First-principles data

Cs4 F7 Y1 (C2/m, no. 12) / r2SCAN meta-GGA / number of 5p electrons per cesium atom in filled states 5.9 / VBM-referenced center of mass of the occupied Cs 5p partial DOS -5.42 eV / number of 4d electrons per yttrium atom in filled states 1.0 / VBM-referenced center of mass of the occupied Y 4d partial DOS -2.63 eV / number of 2p electrons per fluorine atom in filled states 5.7 / VBM-referenced center of mass of the occupied F 2p partial DOS -1.40 eV
C$_{6}$H$_{11}$O$_{5}$N (P1, no. 1) / r2SCAN with spin–orbit coupling / VB spin splitting 0.00 meV / magnitude of the conduction-band spin splitting 0.00 meV
Al3 Mg1 Pd2 (P6/mmm, no. 191) / r2SCAN meta-GGA / number of 4d electrons per palladium atom in filled states 9.4 / occupied Pd 4d band center relative to the Fermi level -4.19 eV / number of 3p electrons per aluminum atom in filled states 2.4 / occupied Al 3p band center relative to the Fermi level -3.70 eV
Bi2 Pb2 S1 Te4 (P$\bar{3}$m1, no. 164) / r2SCAN+rVV10 / number of 6s electrons per lead atom in filled states 1.9 / VBM-referenced center of mass of the occupied Pb 6s partial DOS -7.58 eV / number of 6p electrons per lead atom in filled states 1.7 / number of 6s electrons per bismuth atom in filled states 2.0 / VBM-referenced center of mass of the occupied Bi 6s partial DOS -10.85 eV / number of 6p electrons per bismuth atom in filled states 2.6
Al1 N2 S1 Ti4 (P$\bar{6}$m2, no. 187) / r2SCAN meta-GGA / number of 3p electrons per sulfur atom in filled states 4.6 / occupied S 3p band center relative to the Fermi level -5.70 eV
P2 Pt1 S3 Y6 (C2/m, no. 12) / r2SCAN meta-GGA / width of the photon-energy range with hyperbolic dispersion 0.00 eV / average interband contribution to Im(ε) in the 800–2500 nm range 23
C$_{22}$H$_{32}$CdN$_{12}$O$_{10}$ (P$\bar{1}$, no. 2) / r2SCAN+rVV10 / number of 4d electrons per cadmium atom in filled states 10 / VBM-referenced center of mass of the occupied Cd 4d partial DOS -6.06 eV / number of 2p electrons per carbon atom in filled states 2.6 / VBM-referenced center of mass of the occupied C 2p partial DOS -5.34 eV / number of 2p electrons per oxygen atom in filled states 4.9 / VBM-referenced center of mass of the occupied O 2p partial DOS -3.72 eV
Au1 Pd2 Zn6 (P$\bar{6}$2m, no. 189) / r2SCAN meta-GGA / reflectance (λ = 450 nm) 51 % / reflectance (λ = 550 nm) 65 % / reflectance (λ = 633 nm) 79 % / reflectance (λ = 650 nm) 82 %
Co2 Cs1 Se2 (I4/mmm, no. 139) / r2SCAN meta-GGA / formation energy per atom -0.61 eV atom⁻¹
Ca2PO3N (Pnma) / r2SCAN meta-GGA / ΔE(VB1–VB2) 0.00 eV
TlMnZrS3 (Cmcm) / r2SCAN meta-GGA / Mn-site μ$_{spin}$ magnitude (incl. SOC) 3.74 μB / Zr-site μ$_{spin}$ magnitude (incl. SOC) 0.24 μB
Bi1 In2 Mg9 (P4/mmm, no. 123) / r2SCAN meta-GGA / number of 6p electrons per bismuth atom in filled states 4.6 / occupied Bi 6p band center relative to the Fermi level -3.25 eV
Ti2CrRh (P4/mmm) / r2SCAN meta-GGA / B$_{0}$ 167 GPa
F3 O2 Rb2 V1 (Pnma, no. 62) / r2SCAN with spin–orbit coupling / r2SCAN+SOC band gap 3.42 eV
Y4ScZn5 (P4/mmm) / r2SCAN meta-GGA (remark: metallic, and in good metals electrons carry most of the heat) / ratio of bulk modulus to shear modulus 1.71 / speed of longitudinal sound waves 4.69 km s⁻¹ / speed of sound (transverse waves) 2.69 km s⁻¹ / average acoustic velocity 2.99 km s⁻¹ / Debye temperature 318 K / minimum lattice contribution to the thermal conductivity 0.72 W m-1 K-1
Bi1 Rh2 Y5 (I4/mcm, no. 140) / r2SCAN meta-GGA / number of 6p electrons per bismuth atom in filled states 3.9 / occupied Bi 6p band center relative to the Fermi level -3.03 eV
Ag1 Au2 La1 (Fm$\bar{3}$m, no. 225) / r2SCAN meta-GGA / unscreened Drude plasma frequency ħω_p 4.83 eV / lowest plasmon energy 11.37 eV / plasmonic figure of merit −ε′/ε″ at 633 nm 0.41 / opaque-surface solar absorptance α$_{sol}$ 37 % / VLT (10 nm film) 33 % / average interband contribution to Im(ε) in the 800–2500 nm range 33
YTaIr (Imma) / r2SCAN meta-GGA / nearest-neighbour bond length d(Ta–Ir) 2.72 angstrom / nearest-neighbour bond length d(Y–Ir) 3.07 angstrom
Au2 Mg1 Zn3 (Immm, no. 71) / r2SCAN meta-GGA / DOS at E$_{F}$ with SOC 0.28 per eV per atom
Cr3 Ir2 Rh1 (Imma, no. 74) / r2SCAN meta-GGA / density of states at the Fermi energy 1.13 per eV per atom
F8 Mg3 Na2 (C2/m, no. 12) / r2SCAN with spin–orbit coupling / VB spin splitting 0.00 meV / linear-in-k valence-band spin-splitting parameter 0.00 eV Å / magnitude of the conduction-band spin splitting 0.00 meV / linear spin-splitting coefficient of the conduction band 0.00 eV Å
Bi1 Ru2 Sc6 (Immm, no. 71) / r2SCAN meta-GGA / Im ε$_{inter}$ at ħω = 0.5 eV 52 / Im ε$_{inter}$ at ħω = 0.75 eV 43 / Im ε$_{inter}$ at ħω = 1 eV 36 / Im ε$_{inter}$ at ħω = 1.25 eV 29 / Im ε$_{inter}$ at ħω = 1.5 eV 26 / Im ε$_{inter}$ at ħω = 2 eV 19
Cu1 Fe3 O16 P4 (Pm, no. 6) / r2SCAN+U / mean atomic volume 11.7 A^3/atom
Co3 Ga1 Sm3 (Cmcm, no. 63) / r2SCAN meta-GGA / number of 4p electrons per gallium atom in filled states 2.5 / occupied Ga 4p band center relative to the Fermi level -2.50 eV
In1 Mg2 Pt3 (Cmmm, no. 65) / r2SCAN meta-GGA / EFG tensor eigenvalue V$_{zz}$ for Mg -0.83 ×10²¹ V/m² / EFG asymmetry (Mg) 0.10 / magnitude of C$_{Q}$(Mg) 3.97 MHz / max. NQR freq. (Mg) 1.19 MHz / EFG tensor eigenvalue V$_{zz}$ for In 1.75 ×10²¹ V/m² / EFG asymmetry (In) 0.83
Fe3 Mn7 (P2$_{1}$, no. 4) / r2SCAN meta-GGA / average volume of manganese atoms by Bader partitioning 13.4 Å³ / average volume of iron atoms by Bader partitioning 13.6 Å³
Tl$_{3}$CmS$_{3}$ (P2$_{1}$/m, no. 11) / r2SCAN+rVV10 / hole effective mass along the a axis 0.32 m_0 / hole effective mass along the b axis 0.45 m_0
Rh1 S4 Y5 (I4/mmm, no. 139) / r2SCAN meta-GGA / reflectance dip wavelength 530 nm / reflectance at the dip 28 %
Ag1 Li1 Se3 Zr1 (P2$_{1}$/m, no. 11) / r2SCAN meta-GGA / EFG tensor eigenvalue V$_{zz}$ for Li 0.113 ×10²¹ V/m² / EFG asymmetry (Li) 0.12 / magnitude of C$_{Q}$(Li) 0.110 MHz / max. NQR freq. (Li) 0.055 MHz / EFG tensor eigenvalue V$_{zz}$ for Ag -4.57 ×10²¹ V/m² / EFG asymmetry (Ag) 0.56
Co1 Fe1 Rh2 (P4/mmm, no. 123) / r2SCAN meta-GGA / C$_{abs}$/V of a small sphere in water (400–700 nm) 11 μm²/μm³ / C$_{abs}$/V of a small sphere in water (700–1350 nm) 4.5 μm²/μm³
Br2 Cl2 U1 (C2/m, no. 12) / r2SCAN+rVV10 / hole effective mass along the b axis 8.2 m_0 / hole effective mass along the a axis 15 m_0
Ni5 Si1 (Amm2, no. 38) / r2SCAN meta-GGA / formation energy per atom -0.18 eV atom⁻¹